RhLiNa<sub>2</sub>H<sub>6</sub> (space group Fm-3m, cubic)
functional: mBEEF
m<sub>e</sub>*: 0.71 m0

Al<sub>5</sub>Co<sub>2</sub>Rh<sub>2</sub>Ru (space group Cm, monoclinic), (010) face, 4.1 Å slab
functional: r2SCAN+rVV10
net magnetic moment μ: 0.31 μ_B/atom

Rh<sub>3</sub>GeBi<sub>2</sub> (space group Cmc2<sub>1</sub>, orthorhombic), (100) face, 11.6 Å slab
functional: HISS
mean density of states in a window of roughly ±0.2 eV centred on E<sub>F</sub>: 0.476 states/eV per atom

Ga<sub>2</sub>SiS (space group I-42d, tetragonal)
functional: MACE-MPA-0 (machine-learned potential)
remark: without LO-TO splitting
highest-frequency Γ mode without LO–TO splitting: 311 cm-1

MoTaSe<sub>4</sub> (space group Pmma, orthorhombic), isolated sheet, thickness of 3 layers
functional: r2SCAN+D3(BJ)
average nearest-neighbor distance: 2.550 Å
thickness t measured between outermost atomic centres: 16.19 Å
avg. interlayer spacing: 6.428 Å

Pd<sub>5</sub>V<sub>2</sub> (space group C2/c, monoclinic), (001) face, 10.4 Å slab
functional: GGA-PBEsol
net magnetic moment μ: 0.24 μ_B/atom

GeSiC (space group P1, triclinic), lead substitutional on germanium (Pb<sub>Ge</sub>) (site 3 of 4), 1-in-8 replacement
functional: r2SCAN meta-GGA
mean density of states in a window of roughly ±0.4 eV centred on E<sub>F</sub>: 0.129 states/eV per atom

Bi<sub>4</sub>Sr<sub>4</sub>K<sub>2</sub>RbCs (space group I4mm, tetragonal)
functional: HSE06 hybrid DFT
D<sub>calc</sub>: 4.274 g cm⁻³
average nearest-neighbor distance: 3.480 Å
lattice constant a: 8.119 Å
unit-cell parameter c: 17.48 Å
mean Rb NN distance: 3.695 Å
mean Cs NN distance: 3.752 Å

Mn<sub>2</sub>SrSi<sub>2</sub> (space group Fmmm, orthorhombic)
functional: optB86b-vdW
mean density of states in a window of roughly ±0.4 eV centred on E<sub>F</sub>: 0.908 states/eV per atom
spin polarisation of the electronic states near the Fermi level: -16.41 %

CoTiSi (space group P-62m, hexagonal), indium substitutional on titanium (In<sub>Ti</sub>), 1-in-9 replacement
functional: DFT-LDA
remark: doubtful: the average over energy may be far from the value at the Fermi level itself, and can even change the other way
mean density of states in a window of roughly ±0.4 eV centred on E<sub>F</sub>: 0.747 states/eV per atom

TiZr<sub>2</sub>O<sub>6</sub> (space group P4<sub>2</sub>/mnm, tetragonal), (100) face, 9.5 Å slab
functional: DFT-LDA
ionization energy: 7.78 eV

ScCuSe2 (space group C2/m), (100) surface, 12.5 Å film
functional: GGA-PBEsol
electron affinity (EA): 4.43 eV

α-As2Te3 (space group C2/m), Co substituting for Te (site 3 of 3), 1 in 18
functional: BEEF-vdW
remark: doubtful
ΔE<sub>sub</sub>: 1.78 eV

Al<sub>3</sub>NP<sub>2</sub> (space group Imm2, orthorhombic), germanium substitutional on nitrogen (Ge<sub>N</sub>), 1-in-9 replacement
functional: r2SCAN meta-GGA
net spin magnetic moment per cell: 0.926 Bohr magnetons
maximum site-projected spin moment: 0.213 Bohr magnetons

Y2Zn2In (space group P4/mbm), neutral C interstitial, 30-atom cell
functional: DFT-LDA
mean density of states in a window of roughly ±0.4 eV centred on E<sub>F</sub>: 0.747 states/eV per atom

monoclinic In2GaAlSe6(001) surface (space group No. 15), 5.3 Å thin film
functional: r2SCAN meta-GGA
ionization energy: 5.78 eV